Formula & Symmetry & Case & Theory & Remark & Result \\
\hline
CHOH adsorbed on the Mo(110) surface precovered with 7.1 × 10^14 F atoms/cm² & - & periodic surface cell of 1.12 square nanometres & r2SCAN+rVV10//rev-vdW-DF2 & the same calculation in rev-vdW-DF2 missed its lab check on clean surfaces; the layer rearranges into a higher form than its reference, and a lower one may exist & formation energy relative to CH$_4$(g), H$_2$O(g) and H$_2$(g) 1.18 eV \\
hafnium zirconate & Pc & vacancy–vacancy complex ($\mathrm{V_{O}}$–$\mathrm{V_{Zr}}$), polar orthorhombic phase, Hf and Zr in alternate (001) planes, charge -3, spin 1/2, on the O site with 1 Hf and 2 Zr at a mean 2.11 Å, about C1 symmetry, nucleus: Zr with 6 O at 2.00 to 2.28 Å, with the most spin & HSE06 hybrid DFT & the isotropic part is numerically unsure by about 3 MHz; the isotropic part lacks core polarization & ⁹¹Zr principal hyperfine coupling constant of smallest magnitude -62.4 MHz; ⁹¹Zr principal hyperfine coupling constant of intermediate magnitude -70.1 MHz; ⁹¹Zr principal hyperfine coupling constant of largest magnitude -110 MHz \\
gas-phase reaction MoOCl4 + Si(OH)2(OSiH3)2 → MoO(OSi(OH)(OSiH3)2)Cl3 + HCl & - & second reactant: a molecular model of a geminal silanol; surface modeled: silica & PBE0-D3(BJ)//ωB97X-D3(BJ) & not checked against measurements & enthalpy of activation at 298 K (singlet pathway, from separated reactants) 0.3 kJ mol⁻¹ \\
neutral Na atom interacting with a neutral P atom in vacuum & - & spin-polarized (unrestricted), lowest state found & scalar-relativistic r2SCAN & spin-contaminated, so the true ground state's may differ & net number of unpaired electrons at 0.35 Å 0.00; net number of unpaired electrons at 0.4 Å 0.00; net number of unpaired electrons at 0.45 Å 0.00 \\
single K atom on freestanding 1H-MoS$_2$ monolayer with two adjacent S vacancies in the top S layer & - & adsorption site on approach from below & r2SCAN+rVV10 & this method missed its lab check & atom height above the monolayer mid-plane -4.05 angstrom \\
amorphous 10:1:1 indium-gallium-zinc oxide & - & In atom (with a share of the trapped electrons; neighbours O at 2.16, 2.24, 2.26 and 2.28 Å; nearest metal In at 2.76 Å; 5.26 Å from the defect) at interstitial H (charge -1; as a hydroxyl; nearest metals Zn at 2.5 Å, In at 2.6 Å, In at 2.6 Å, In at 3.0 Å and In at 3.3 Å) & HSE06 ΔSCF on r2SCAN geometries & not checked against measurements; a learned potential made the glass; it may ionize in a larger cell; metals trap two of the electrons, and in HSE06 such forms are almost never as stable as charge +1; without the cell's charged background, about 0.2 eV higher per unit of positive charge & core-electron binding energy shift ΔCEBE of In 3d from the In mean in the defect-free film -0.41 eV \\
wurtzite GaN with Lu on 8.33% of the cation sites & - & (0001) film at +2% biaxial strain, one quasi-random Ga44Lu4N48 cell & r2SCAN+rVV10 & not checked against measurements & longitudinal wave velocity along the c axis at constant electric displacement 7.11 km/s \\
gaseous BH3(thf) & - & name: trihydrido(tetrahydrofuran)boron & ωB97X-D3(BJ) & - & ZPVE 4.109 eV \\
the gas-phase dissociative ionization e⁻ + SeH → Se + H⁺ + 2 e⁻ & - & - & B2GP-PLYP-D3(BJ)//ωB97X-D3(BJ) & not checked against measurements & thermochemical onset at 0 K 16.68 eV \\
neutral As atom interacting with a neutral Ta atom in vacuum & - & for the lowest state found, signed by the polarity of the tantalum end & scalar-relativistic r2SCAN & - & dipole at 0.35 Å internuclear separation -2.22 D; dipole at 0.4 Å internuclear separation -1.47 D; dipole at 0.45 Å internuclear separation -0.65 D; dipole at 0.5 Å internuclear separation 1.33 D; dipole at 0.6 Å internuclear separation 5.19 D; dipole at 0.7 Å internuclear separation 3.86 D \\
amorphous 1:1:4 indium-gallium-zinc oxide & - & O atom (bonded to 1 In and 3 Zn; 3.19 Å from the defect) at an O vacancy (charge 0; the missing O was bonded to 1 In, 1 Ga and 2 Zn; nearest metals Ga at 1.6 Å, Zn at 1.7 Å, In at 2.4 Å, Zn at 2.6 Å and Zn at 3.3 Å) & r2SCAN meta-GGA & such values missed their lab check; a learned potential made the glass & NQCC C_Q for ¹⁷O 2.92 MHz; EFG tensor asymmetry 0.72 \\
Ir(111) surface with adsorbed Ir(cyclo[CCHCHCHCH])(CO)$_2$ & - & - & rev-vdW-DF2 & - & q$_{Bader}$(ads) -0.23 e; ΔΦ$_{ads}$ at an area of 1.61 nm² per adsorbate -0.36 eV; maximum harmonic vibrational wavenumber of the adsorbate 3094 cm-1 \\
gas-phase dissociative ionization e⁻ + BBr3(NCMe) → BBr3⁺ + MeCN + 2 e⁻ & - & NCMe: acetonitrile & B2GP-PLYP-D3(BJ)//ωB97X-D3(BJ) & not checked against measurements & thermochemical onset at 0 K 10.81 eV \\
gas-phase dissociative ionization e⁻ + MoO2(OiPr) → MoO(OiPr)⁺ + O + 2 e⁻ & - & - & r2SCAN-D4//ωB97X-D3(BJ) & not checked against measurements & thermochemical onset at 0 K 14.12 eV \\
bare TiN(100) surface & - & methoxo(methyl)bis(methylcyclopentadienyl)hafnium adsorbed, 1.16 nm² periodic slab model & RPBE//r2SCAN+rVV10 & not checked against measurements & adsorption energy of the intact molecule, negative when bound 1.04 eV \\
a single Mo adatom on Cu(100) & - & unreacted with the surface & RPBE & the same calculation in r2SCAN+rVV10 missed its lab check & single-atom adsorption strength relative to the gas-phase atom (higher = more strongly bound) 2.18 eV \\